(10-1) Mn3Se2S4 surface (P2_1/c)
functional: r²SCAN
remark: may be polar
surface energy: 0.56 J/m²

NdNiAl4 (Cmcm)
functional: r²SCAN
bulk modulus: 94 GPa

K3Mg2H7 (I4/mmm)
functional: HSE06
theoretical least direct gap: 4.86 eV

BiSc6Te4 (Cmcm)
functional: r²SCAN
volume: 26.1 Å³ per atom

Be2GeSiN4 (I-4)
functional: r²SCAN
energy of formation: -1.07 eV per atom

CaGaSn (P6_3/mmc)
functional: r²SCAN
net moment: 0.00 μB per atom

BaCaMgP2 (Cmc2_1)
functional: the RPA on formation and cohesion (on r²SCAN's orbitals)
cohesive energy by the RPA: 3.53 eV per atom
formation energy by the RPA: -1.24 eV per atom

TmGaS3 (Ama2)
functional: r²SCAN+rVV10
volume: 24.6 Å³ per atom

Cu3Cr3Te8 (R-3m)
functional: r²SCAN
volume: 24.9 Å³ per atom

LaMoO4 (C2/c)
functional: r²SCAN0
theoretical least direct gap: 2.51 eV
density: 6.10 g/cm³
energy above competing phases: -10 meV/atom

Al2SnTe (I-42d)
functional: G0W0@r²SCAN
least direct gap by G0W0 from r2SCAN: 1.87 eV
excess of the least direct gap over the band gap by G0W0 from r2SCAN: 0.05 eV

C14 TiZn2 (P63/mmc)
functional: PBEsol
shear modulus: 73.5 GPa
Young's modulus: 184 GPa

NaGaTe2 (I4/mcm)
functional: r²SCAN+rVV10
volume: 28.3 Å³ per atom

Eu2MgH6 (P-3m1)
functional: HSE06
theoretical band gap: 1.73 eV

Mg2ZnTe3 (Cmc21)
functional: HSE06
theoretical least direct gap: 3.03 eV

Sr3ZnTa2O9 (P-3m1)
functional: the RPA on formation and cohesion (on r²SCAN's orbitals)
cohesive energy by the RPA: 6.03 eV per atom
formation energy by the RPA: -3.098 eV per atom

Ba2ZnSe3 (Pnma)
functional: G0W0 with spin-orbit coupling
theoretical band gap: 3.10 eV

Ca2Co2Rh3B4 (Fmmm)
functional: r²SCAN
energy of formation: -0.51 eV per atom

Sc3ZnGa2 (P-3m1)
functional: r²SCAN
energy of formation: -0.59 eV per atom

Li5AlCl8 (Cmmm)
functional: r²SCAN
bulk modulus: 26 GPa

Rh2NiSn (Fm-3m), u: 5.0, double counting: fixed, bands: pbesol, kelvin: 600
functional: PBEsol+DMFT at 600 K with U = 5 eV and a fixed double counting
magnetic ions' share of the states at the poorer edge of the gap by DMFT, taken as 0 if there is no gap or a wide band sets it: 0.00 %

ThFeSi3 (I4mm)
functional: r²SCAN
volume: 16.5 Å³ per atom

Ti5AlSb2 (I4/mcm)
functional: r²SCAN
bulk modulus: 125 GPa

ordered ZnSe0.8S0.2 (R3m)
functional: r²SCAN
volume: 22.1 Å³ per atom